Computed values

Li2CoMnO4 (space group P2/c)
functional: PBEsol+DMFT at 600 K, paramagnetic
largest instantaneous local magnetic moment along one axis from DMFT: 3.13 μB
largest PM-state long-lived site magnetic moment along one axis calculated with DMFT: 3.0 μB
DMFT band gap in the paramagnetic phase: 2.6 eV